compound & space group & system & theory & remark & result \\
\hline
BiPbO₂Br & No. 107 & - & ensemble Monte Carlo (on r2SCAN's valleys corrected by HSE06) & still rising where the simulation ends & peak electron drift velocity 1.48 10⁷ cm/s \\
InAsO3 & R3m & - & ensemble Monte Carlo (on r2SCAN's valleys corrected by HSE06) & - & peak electron drift velocity 1.63 10⁷ cm/s; field strength at which the electron drift velocity rises to 90% of its maximum 380 kV/cm; electron drift mobility in the field direction from Monte Carlo simulation 110 cm² V⁻¹ s⁻¹; average energy per electron in an electric field of 300 kV/cm 0.098 eV; electron ⟨v⟩ over the first 50 nm travelled at F = 300 kV/cm 1.30 10⁷ cm/s; electron drift velocity at 300 kV/cm 1.33 10⁷ cm/s \\
Y3GaS6 & Cmc21 & - & ensemble Monte Carlo (on r2SCAN's valleys corrected by HSE06) & with couplings borrowed from higher states & peak electron drift velocity 0.636 10⁷ cm/s; field strength at which the electron drift velocity rises to 90% of its maximum 340 kV/cm; electron drift mobility in the field direction from Monte Carlo simulation 32 cm² V⁻¹ s⁻¹; average energy per electron in an electric field of 100 kV/cm 0.047 eV; electron ⟨v⟩ over the first 50 nm travelled at F = 100 kV/cm 0.27 10⁷ cm/s; electron drift velocity at 100 kV/cm 0.27 10⁷ cm/s \\
BeHgSe₂ & No. 122 & bands: hse06, direction: fastest, kelvin: 300, field: 100, length: 50 & ensemble Monte Carlo (on r2SCAN's valleys corrected by HSE06) & - & peak electron drift velocity 1.60 10⁷ cm/s; field strength at which the electron drift velocity rises to 90% of its maximum 31 kV/cm; field E_peak of maximum electron drift velocity 41 kV/cm; electron velocity roll-off from the peak field Ep to 2E_p 29 %; electron drift velocity at 100 kV/cm 1.03 10⁷ cm/s; average energy per electron in an electric field of 100 kV/cm 0.669 eV \\
ilmenite SnMgO₃ & - & - & ensemble Monte Carlo (on r2SCAN's valleys corrected by HSE06) & - & peak electron drift velocity 2.369 10⁷ cm/s; field strength at which the electron drift velocity rises to 90% of its maximum 410 kV/cm; electron drift mobility in the field direction from Monte Carlo simulation 280 cm² V⁻¹ s⁻¹; average energy per electron in an electric field of 100 kV/cm 0.056 eV; electron ⟨v⟩ over the first 50 nm travelled at F = 100 kV/cm 1.14 10⁷ cm/s; electron drift velocity at 100 kV/cm 1.22 10⁷ cm/s \\
GaN & - & bands: hse06, direction: fastest, kelvin: 300, field: 100, length: 50 & ensemble Monte Carlo (on r2SCAN's valleys corrected by HSE06) & - & peak electron drift velocity 3.24 10⁷ cm/s; field strength at which the electron drift velocity rises to 90% of its maximum 130 kV/cm; field E_peak of maximum electron drift velocity 190 kV/cm; electron velocity roll-off from the peak field Ep to 2E_p 36 %; electron drift velocity at 100 kV/cm 2.59 10⁷ cm/s; average energy per electron in an electric field of 100 kV/cm 0.119 eV \\
HfSe₃ & No. 11 & bands: hse06, direction: fastest, kelvin: 300, field: 100, length: 50, deformation: 0.7 & ensemble Monte Carlo (on r2SCAN's valleys corrected by HSE06, with an input set by hand) & with an input chosen by hand, with couplings borrowed from higher states, still rising where the simulation ends & peak electron drift velocity 1.39 10⁷ cm/s \\
AgZn2InS4 & I-4 & bands: hse06, direction: fastest, kelvin: 300, field: 100, length: 50 & ensemble Monte Carlo (on r2SCAN's valleys corrected by HSE06) & - & peak electron drift velocity 1.84 10⁷ cm/s; field strength at which the electron drift velocity rises to 90% of its maximum 45 kV/cm; field E_peak of maximum electron drift velocity 60 kV/cm; electron velocity roll-off from the peak field Ep to 2E_p 28 %; electron drift velocity at 100 kV/cm 1.48 10⁷ cm/s; average energy per electron in an electric field of 100 kV/cm 0.643 eV \\
ordered Mg₀.₅Hg₀.₅Se & No. 122 & bands: hse06, direction: fastest, kelvin: 300, field: 100, length: 50 & ensemble Monte Carlo (on r2SCAN's valleys corrected by HSE06) & - & peak electron drift velocity 1.58 10⁷ cm/s; field strength at which the electron drift velocity rises to 90% of its maximum 32 kV/cm; field E_peak of maximum electron drift velocity 41 kV/cm; electron velocity roll-off from the peak field Ep to 2E_p 34 %; electron drift velocity at 100 kV/cm 0.90 10⁷ cm/s; average energy per electron in an electric field of 100 kV/cm 1.019 eV \\
AgCd2InSe4 & I-42m & bands: hse06, direction: fastest, kelvin: 300, field: 100, length: 50 & ensemble Monte Carlo (on r2SCAN's valleys corrected by HSE06) & - & peak electron drift velocity 1.86 10⁷ cm/s; field strength at which the electron drift velocity rises to 90% of its maximum 13 kV/cm; field E_peak of maximum electron drift velocity 17 kV/cm; electron velocity roll-off from the peak field Ep to 2E_p 33 %; electron ⟨v⟩ over the first 50 nm travelled at F = 100 kV/cm 4.19 10⁷ cm/s; electron drift mobility in the field direction from Monte Carlo simulation 1500 cm² V⁻¹ s⁻¹ \\
zinc-blende AlP & F-43m & bands: hse06, direction: fastest, kelvin: 300, field: 100, length: 50, mass: 0.395 & ensemble Monte Carlo (on r2SCAN's valleys corrected by HSE06, with an input set by hand) & with an input chosen by hand & peak electron drift velocity 1.31 10⁷ cm/s; field strength at which the electron drift velocity rises to 90% of its maximum 100 kV/cm; electron velocity roll-off from the peak field Ep to 2E_p 13 %; electron drift velocity at 100 kV/cm 1.18 10⁷ cm/s; average energy per electron in an electric field of 100 kV/cm 0.099 eV; electron ⟨v⟩ over the first 50 nm travelled at F = 100 kV/cm 1.13 10⁷ cm/s \\
CuAu-ordered Ga₀.₅Al₀.₅As & - & bands: hse06, direction: fastest, kelvin: 300, field: 100, length: 50 & ensemble Monte Carlo (on r2SCAN's valleys corrected by HSE06) & - & peak electron drift velocity 1.20 10⁷ cm/s; field strength at which the electron drift velocity rises to 90% of its maximum 11 kV/cm; electron velocity roll-off from the peak field Ep to 2E_p 9 %; electron drift velocity at 100 kV/cm 0.99 10⁷ cm/s; average energy per electron in an electric field of 100 kV/cm 0.373 eV; electron ⟨v⟩ over the first 50 nm travelled at F = 100 kV/cm 1.88 10⁷ cm/s \\
La2Ti2O7 & Cmc21 & - & ensemble Monte Carlo (on r2SCAN's valleys corrected by HSE06) & with imaginary phonons left out & peak electron drift velocity 0.87 10⁷ cm/s; field strength at which the electron drift velocity rises to 90% of its maximum 1800 kV/cm; electron drift mobility in the field direction from Monte Carlo simulation 15 cm² V⁻¹ s⁻¹; average energy per electron in an electric field of 300 kV/cm 0.048 eV; electron ⟨v⟩ over the first 50 nm travelled at F = 300 kV/cm 0.333 10⁷ cm/s; electron drift velocity at 300 kV/cm 0.34 10⁷ cm/s \\
ZnGeAsP & Cc & bands: hse06, direction: fastest, kelvin: 300, field: 100, length: 50, height: 0.225 & ensemble Monte Carlo (on r2SCAN's valleys corrected by HSE06, with an input set by hand) & with an input chosen by hand & peak electron drift velocity 1.311 10⁷ cm/s; field strength at which the electron drift velocity rises to 90% of its maximum 8.6 kV/cm; electron velocity roll-off from the peak field Ep to 2E_p 15 %; electron drift velocity at 100 kV/cm 0.77 10⁷ cm/s; average energy per electron in an electric field of 100 kV/cm 0.391 eV; electron ⟨v⟩ over the first 50 nm travelled at F = 100 kV/cm 2.17 10⁷ cm/s \\
Cd₂CaAs₂ & No. 164 & bands: r2scan, direction: fastest, kelvin: 300, field: 100, length: 50 & Monte Carlo on r2SCAN's valleys & - & peak electron drift velocity 1.92 10⁷ cm/s; field strength at which the electron drift velocity rises to 90% of its maximum 11 kV/cm; field E_peak of maximum electron drift velocity 15 kV/cm; electron velocity roll-off from the peak field Ep to 2E_p 23 %; electron ⟨v⟩ over the first 50 nm travelled at F = 100 kV/cm 4.10 10⁷ cm/s; electron drift mobility in the field direction from Monte Carlo simulation 2200 cm² V⁻¹ s⁻¹ \\
Ga₂TeSe₂ & No. 109 & bands: hse06, direction: fastest, kelvin: 300, field: 100, length: 50, mass: 0.25 & ensemble Monte Carlo (on r2SCAN's valleys corrected by HSE06, with an input set by hand) & with an input chosen by hand & peak electron drift velocity 0.66 10⁷ cm/s; field strength at which the electron drift velocity rises to 90% of its maximum 44 kV/cm; electron velocity roll-off from the peak field Ep to 2E_p 13 %; electron drift velocity at 100 kV/cm 0.63 10⁷ cm/s; average energy per electron in an electric field of 100 kV/cm 0.145 eV; electron ⟨v⟩ over the first 50 nm travelled at F = 100 kV/cm 0.72 10⁷ cm/s \\
Ag2CdSiSe3S & Cm & bands: hse06, direction: fastest, kelvin: 300, field: 100, length: 50, deformation: 1.5 & ensemble Monte Carlo (on r2SCAN's valleys corrected by HSE06, with an input set by hand) & with an input chosen by hand, with imaginary phonons left out & peak electron drift velocity 1.526 10⁷ cm/s; field strength at which the electron drift velocity rises to 90% of its maximum 26 kV/cm; field E_peak of maximum electron drift velocity 35 kV/cm; electron velocity roll-off from the peak field Ep to 2E_p 27 %; electron drift velocity at 100 kV/cm 0.90 10⁷ cm/s; average energy per electron in an electric field of 100 kV/cm 0.691 eV \\
TaCu₂KS₄ & No. 40 & bands: hse06, direction: fastest, kelvin: 300, field: 100, length: 50, screening: 0.0301 & ensemble Monte Carlo (on r2SCAN's valleys corrected by HSE06, with an input set by hand) & with an input chosen by hand, with couplings borrowed from higher states & peak electron drift velocity 0.30 10⁷ cm/s; field strength at which the electron drift velocity rises to 90% of its maximum 280 kV/cm; electron drift velocity at 100 kV/cm 0.16 10⁷ cm/s; average energy per electron in an electric field of 100 kV/cm 0.056 eV; electron ⟨v⟩ over the first 50 nm travelled at F = 100 kV/cm 0.15 10⁷ cm/s; electron drift mobility in the field direction from Monte Carlo simulation 18 cm² V⁻¹ s⁻¹ \\
ZnMg₂O₃ & No. 164 & - & ensemble Monte Carlo (on r2SCAN's valleys corrected by HSE06) & - & peak electron drift velocity 2.39 10⁷ cm/s; field strength at which the electron drift velocity rises to 90% of its maximum 520 kV/cm; electron drift mobility in the field direction from Monte Carlo simulation 220 cm² V⁻¹ s⁻¹; average energy per electron in an electric field of 300 kV/cm 0.084 eV; electron ⟨v⟩ over the first 50 nm travelled at F = 300 kV/cm 1.60 10⁷ cm/s; electron drift velocity at 300 kV/cm 1.65 10⁷ cm/s \\
InSiTe & No. 166 & bands: hse06, direction: fastest, kelvin: 300, field: 20, length: 50, height: 0.3 & ensemble Monte Carlo (on r2SCAN's valleys corrected by HSE06, with an input set by hand) & with an input chosen by hand & peak electron drift velocity 0.90 10⁷ cm/s; field strength at which the electron drift velocity rises to 90% of its maximum 27 kV/cm; electron velocity roll-off from the peak field Ep to 2E_p 14 %; electron drift velocity at 20 kV/cm 0.706 10⁷ cm/s; average energy per electron in an electric field of 20 kV/cm 0.065 eV; electron ⟨v⟩ over the first 50 nm travelled at F = 20 kV/cm 0.68 10⁷ cm/s \\
BeZn₃S₄ & No. 121 & bands: hse06, direction: fastest, kelvin: 300, field: 100, length: 50 & ensemble Monte Carlo (on r2SCAN's valleys corrected by HSE06) & - & peak electron drift velocity 1.50 10⁷ cm/s; field strength at which the electron drift velocity rises to 90% of its maximum 60 kV/cm; electron velocity roll-off from the peak field Ep to 2E_p 14 %; electron drift velocity at 100 kV/cm 1.48 10⁷ cm/s; average energy per electron in an electric field of 100 kV/cm 0.246 eV; electron ⟨v⟩ over the first 50 nm travelled at F = 100 kV/cm 1.70 10⁷ cm/s \\
ZnCaSe₂ & No. 31 & - & ensemble Monte Carlo (on r2SCAN's valleys corrected by HSE06) & still rising where the simulation ends & peak electron drift velocity 0.95 10⁷ cm/s \\
ordered AlSb₀.₂₅P₀.₇₅ & No. 215 & - & ensemble Monte Carlo (on r2SCAN's valleys corrected by HSE06) & - & peak electron drift velocity 1.641 10⁷ cm/s; electron ⟨v⟩ over the first 50 nm travelled at F = 100 kV/cm 1.94 10⁷ cm/s; electron drift velocity at 100 kV/cm 1.59 10⁷ cm/s \\
ordered Mg₀.₅Cd₀.₂₅Zn₀.₂₅O & No. 121 & - & ensemble Monte Carlo (on r2SCAN's valleys corrected by HSE06) & still rising where the simulation ends & peak electron drift velocity 2.57 10⁷ cm/s \\
GaNaS₂ & No. 122 & - & ensemble Monte Carlo (on r2SCAN's valleys corrected by HSE06) & - & peak electron drift velocity 1.45 10⁷ cm/s; field strength at which the electron drift velocity rises to 90% of its maximum 120 kV/cm; electron drift mobility in the field direction from Monte Carlo simulation 170 cm² V⁻¹ s⁻¹; average energy per electron in an electric field of 100 kV/cm 0.089 eV; electron ⟨v⟩ over the first 50 nm travelled at F = 100 kV/cm 1.08 10⁷ cm/s; electron drift velocity at 100 kV/cm 1.15 10⁷ cm/s \\
In₂AgAsS₂ & No. 8 & bands: hse06, direction: fastest, kelvin: 300, field: 100, length: 50 & ensemble Monte Carlo (on r2SCAN's valleys corrected by HSE06) & - & peak electron drift velocity 2.22 10⁷ cm/s; field strength at which the electron drift velocity rises to 90% of its maximum 13 kV/cm; field E_peak of maximum electron drift velocity 18 kV/cm; electron velocity roll-off from the peak field Ep to 2E_p 28 %; electron ⟨v⟩ over the first 50 nm travelled at F = 100 kV/cm 4.27 10⁷ cm/s; electron drift mobility in the field direction from Monte Carlo simulation 2400 cm² V⁻¹ s⁻¹ \\
RhAs2 & P21/c & bands: r2scan, direction: fastest, kelvin: 300, field: 100, length: 50 & Monte Carlo on r2SCAN's valleys & - & peak electron drift velocity 0.47 10⁷ cm/s; field strength at which the electron drift velocity rises to 90% of its maximum 86 kV/cm; electron drift velocity at 100 kV/cm 0.43 10⁷ cm/s; average energy per electron in an electric field of 100 kV/cm 0.131 eV; electron ⟨v⟩ over the first 50 nm travelled at F = 100 kV/cm 0.46 10⁷ cm/s; electron drift mobility in the field direction from Monte Carlo simulation 350 cm² V⁻¹ s⁻¹ \\
ZnCd₂Te₃ & No. 9 & bands: hse06, direction: fastest, kelvin: 300, field: 100, length: 50, screening: 0.062 & ensemble Monte Carlo (on r2SCAN's valleys corrected by HSE06, with an input set by hand) & with an input chosen by hand & peak electron drift velocity 1.48 10⁷ cm/s; electron velocity roll-off from the peak field Ep to 2E_p 33 %; electron drift velocity at 100 kV/cm 0.63 10⁷ cm/s; electron ⟨v⟩ over the first 50 nm travelled at F = 100 kV/cm 3.59 10⁷ cm/s \\
thortveitite-type In₂Si₂O₇ & - & - & ensemble Monte Carlo (on r2SCAN's valleys corrected by HSE06) & - & peak electron drift velocity 2.25 10⁷ cm/s; field strength at which the electron drift velocity rises to 90% of its maximum 550 kV/cm; electron drift mobility in the field direction from Monte Carlo simulation 100 cm² V⁻¹ s⁻¹; average energy per electron in an electric field of 300 kV/cm 0.090 eV; electron ⟨v⟩ over the first 50 nm travelled at F = 300 kV/cm 1.40 10⁷ cm/s; electron drift velocity at 300 kV/cm 1.45 10⁷ cm/s \\
BaCuScSe3 & Cmcm & bands: hse06, direction: fastest, kelvin: 300, field: 100, length: 50, mass: 0.4 & ensemble Monte Carlo (on r2SCAN's valleys corrected by HSE06, with an input set by hand) & with an input chosen by hand & peak electron drift velocity 0.83 10⁷ cm/s; field strength at which the electron drift velocity rises to 90% of its maximum 140 kV/cm; field E_peak of maximum electron drift velocity 180 kV/cm; electron velocity roll-off from the peak field Ep to 2E_p 31 %; electron drift velocity at 100 kV/cm 0.57 10⁷ cm/s; average energy per electron in an electric field of 100 kV/cm 0.069 eV \\
HfMgN₂ & No. 141 & bands: hse06, direction: fastest, kelvin: 300, field: 300, length: 50, mass: 0.228 & ensemble Monte Carlo (on r2SCAN's valleys corrected by HSE06, with an input set by hand) & with an input chosen by hand & peak electron drift velocity 2.47 10⁷ cm/s; field strength at which the electron drift velocity rises to 90% of its maximum 220 kV/cm; field E_peak of maximum electron drift velocity 330 kV/cm; electron velocity roll-off from the peak field Ep to 2E_p 25 %; electron drift velocity at 300 kV/cm 2.45 10⁷ cm/s; average energy per electron in an electric field of 300 kV/cm 0.237 eV \\
K₂GeAs₂ & No. 72 & - & ensemble Monte Carlo (on r2SCAN's valleys corrected by HSE06) & with couplings borrowed from higher states, still rising where the simulation ends & peak electron drift velocity 0.16 10⁷ cm/s \\